At the transition-state theory on optB88-vdW//r2SCAN+rVV10 level, the reaction HfCpCl3 → Hf(C5H5)Cl2* + Cl* (HfCpCl3 = trichloro(cyclopentadienyl)hafnium) at a full inhibitor layer of aniline (bound by aniline → C6H6N* + ½ H2; 1.9 per nm²) on Ru(0001) (clean surface) (surface cell area 1.57 nm², p = 10 Pa) (remark: not checked against measurements; an unconfirmed saddle; the inhibitors move aside, over an unknown barrier; the product can fall back, so it assumes a further step that takes 1 s; with estimated vibrations) shows a common logarithm of the net per-site reaction rate in s⁻¹ at 150 °C, competition from other reactions ignored of -10.9, a common logarithm of the net per-site reaction rate in s⁻¹ at 250 °C, competition from other reactions ignored of -8.7 and a common logarithm of the net per-site reaction rate in s⁻¹ at 350 °C, competition from other reactions ignored of -7.2.
At the transition-state theory on HSE06-D3(BJ)//r2SCAN+rVV10 level, the reaction [C11H19O2]* + MoCl5 → Cl* + [C11H19O2]MoCl4 at a full inhibitor layer of 2,2,6,6-tetramethyl-3,5-heptanedione (enol) (bound by Hthd + OH* → C11H19O2* + H2O; 1.4 per nm²) on amorphous SiO2 with 4.1 OH per nm² (1.45 nm² cell, gas at 10 Pa) (remark: not checked against measurements; from a constrained structure, not a true saddle; one patch of a glass that a learned potential made; the final products' energy is unknown; the reference layer relaxed to a lower form; the slab has a lower form; with estimated vibrations) shows a common logarithm of the net per-site reaction rate in s⁻¹ at 250 °C, competition from other reactions ignored of -33.4, a common logarithm of the net per-site reaction rate in s⁻¹ at 400 °C, competition from other reactions ignored of -26.4 and a common logarithm of the net per-site reaction rate in s⁻¹ at 550 °C, competition from other reactions ignored of -21.8.
At the transition-state theory on r2SCAN+rVV10 level, the reaction Si(nBu)(OH)3 → C4H11O3Si* + H* (by O-H scission, with the H going to the surface's N; Si(nBu)(OH)3 = butyltrihydroxysilane) on clean (100)-oriented TiN surface (surface cell area 1.16 nm², p = 10 Pa) (remark: this method missed its lab check on sticking probabilities; the product can fall back, so it assumes a further step that takes 1 s) shows a common logarithm of the net per-site reaction rate in s⁻¹ at 150 °C, competition from other reactions ignored of 1.0, a common logarithm of the net per-site reaction rate in s⁻¹ at 250 °C, competition from other reactions ignored of 1.1, a common logarithm of the net per-site reaction rate in s⁻¹ at 350 °C, competition from other reactions ignored of 0.6 and a common logarithm of the net per-site reaction rate in s⁻¹ at 450 °C, competition from other reactions ignored of -1.5.
At the transition-state theory on r2SCAN+rVV10 level, the reaction [CH3O3S]* + HfCp(NMe2)3 → NMe2* + [CH3O3S]Hf(C5H5)(NMe2)2* (HfCp(NMe2)3 = (cyclopentadienyl)tris(dimethylamido)hafnium) at a full inhibitor layer of methanesulfonic acid (bound by MeSO3H → CH3SO3* + ½ H2; 6.1 per nm²) on W(110) (clean surface) (surface cell area 1.48 nm², p = 10 Pa) (remark: not checked against measurements; from a constrained structure, not a true saddle; the final products' energy is unknown; with estimated vibrations) shows a common logarithm of the net per-site reaction rate in s⁻¹ at 150 °C, competition from other reactions ignored of -109.3, a common logarithm of the net per-site reaction rate in s⁻¹ at 250 °C, competition from other reactions ignored of -89.8 and a common logarithm of the net per-site reaction rate in s⁻¹ at 350 °C, competition from other reactions ignored of -76.5.
At the transition-state theory on HSE06-D3(BJ)//r2SCAN+rVV10 level, the reaction Hf(NMe2)4 → Hf(NMe2)3* + NMe2* (Hf(NMe2)4 = tetrakis(dimethylamido)hafnium) at a full inhibitor layer of (dimethylamino)trimethylsilane (bound by SiMe3(NMe2) → SiC4H12N* + CH3*; 0.9 per nm²) on bare amorphous Al2O3 (1.11 nm² cell, gas at 10 Pa) (remark: not checked against measurements; an unconfirmed saddle; one patch of a glass that a learned potential made; the product can fall back, so it assumes a further step that takes 1 s; with estimated vibrations) shows a common logarithm of the net per-site reaction rate in s⁻¹ at 150 °C, competition from other reactions ignored of -11.4, a common logarithm of the net per-site reaction rate in s⁻¹ at 250 °C, competition from other reactions ignored of -12.9 and a common logarithm of the net per-site reaction rate in s⁻¹ at 350 °C, competition from other reactions ignored of -14.0.
At the transition-state theory on r2SCAN+rVV10 level, the reaction [CHO2]* + MoCl5 → Cl* + [CHO2]MoCl4* at a full inhibitor layer of HCOOH (bound by HCOOH → CHO2* + ½ H2; 7.2 per nm²) on Mo(110) (clean surface) (surface cell area 1.54 nm², p = 10 Pa) (remark: not checked against measurements; each molecule is taken to wait as the bound ion; from a constrained structure, not a true saddle; the adsorbed precursor is ionized, so this holds only at about one per cell; the constraint may raise the top; the product can fall back, so it assumes a further step that takes 1 s; with estimated vibrations) shows a common logarithm of the net per-site reaction rate in s⁻¹ at 250 °C, competition from other reactions ignored of -7.1, a common logarithm of the net per-site reaction rate in s⁻¹ at 400 °C, competition from other reactions ignored of -6.4 and a common logarithm of the net per-site reaction rate in s⁻¹ at 550 °C, competition from other reactions ignored of -7.7.
At the transition-state theory on r2SCAN+rVV10 level, the reaction [C5H7O2]* + Ta(NMe2)5 → NMe2* + [C5H7O2]Ta(NMe2)4* (Ta(NMe2)5 = pentakis(dimethylamido)tantalum) at a full inhibitor layer of acetylacetone (enol) (bound by Hacac → C5H7O2* + ½ H2; 2.7 per nm²), less one molecule per cell, on Cu(111) (clean surface) (surface cell area 1.48 nm², p = 10 Pa) (remark: not checked against measurements; a product has no bond to the surface, and might desorb; from a constrained structure, not a true saddle; with estimated vibrations) shows a common logarithm of the net per-site reaction rate in s⁻¹ at 150 °C, competition from other reactions ignored of -0.1, a common logarithm of the net per-site reaction rate in s⁻¹ at 250 °C, competition from other reactions ignored of -0.5 and a common logarithm of the net per-site reaction rate in s⁻¹ at 350 °C, competition from other reactions ignored of -0.7.
According to transition-state theory on optB88-vdW//r2SCAN+rVV10, the reaction N-H* + MoO2Cl2 → N-MoO2Cl* + HCl at a full inhibitor layer of phenol (bound by phenol → C6H5O* + H*; 1.7 per nm²) on amorphous Si₃N₄ with 4.3 NH₂ and 4.3 NH per 100 Å² of surface (surface cell area 1.16 nm², p = 10 Pa) (remark: not checked against measurements; its edge-sharing tetrahedra may be unusually reactive; one patch of a glass that a learned potential made; the slab has a lower form; with estimated vibrations) has a common logarithm of the net per-site reaction rate in s⁻¹ at 250 °C, competition from other reactions ignored of 1.0, a common logarithm of the net per-site reaction rate in s⁻¹ at 400 °C, competition from other reactions ignored of 1.1 and a common logarithm of the net per-site reaction rate in s⁻¹ at 550 °C, competition from other reactions ignored of 0.9.
According to transition-state theory on rev-vdW-DF2//r2SCAN+rVV10, the reaction MoCl4* + H2 → MoHCl3* + HCl on hydroxylated monoclinic ZrO2(-111), with 4.5 bridging OH per nm², carrying the product of MoCl5 → MoCl4* + Cl* (surface cell area 1.33 nm², p = 10 Pa) (remark: not checked against measurements; an unconfirmed saddle; the precursor's own reaction is doubtful; the reference surface relaxed to a lower form; with estimated vibrations) has a common logarithm of the net per-site reaction rate in s⁻¹ at 150 °C, competition from other reactions ignored of -13.2, a common logarithm of the net per-site reaction rate in s⁻¹ at 250 °C, competition from other reactions ignored of -10.0, a common logarithm of the net per-site reaction rate in s⁻¹ at 350 °C, competition from other reactions ignored of -7.9 and a common logarithm of the net per-site reaction rate in s⁻¹ at 450 °C, competition from other reactions ignored of -6.3.
According to transition-state theory on ωB97M-V//r2SCAN+rVV10, the reaction APTES → C9H22NO3Si* + H* (by N-H scission; APTES = (3-aminopropyl)triethoxysilane) on a-HfO₂ slab with 6.7 surface OH per nm² (surface cell area 1.19 nm², p = 10 Pa) (remark: r2SCAN+rVV10 missed its lab check on sticking probabilities; a by-product's leaving isn't counted; a higher saddle may lie on the way; an unconfirmed saddle; one patch of a glass that a learned potential made; the product can fall back, so it assumes a further step that takes 1 s; with estimated vibrations) has a common logarithm of the net per-site reaction rate in s⁻¹ at 150 °C, competition from other reactions ignored of -11.6, a common logarithm of the net per-site reaction rate in s⁻¹ at 250 °C, competition from other reactions ignored of -9.4, a common logarithm of the net per-site reaction rate in s⁻¹ at 350 °C, competition from other reactions ignored of -8.5 and a common logarithm of the net per-site reaction rate in s⁻¹ at 450 °C, competition from other reactions ignored of -9.6.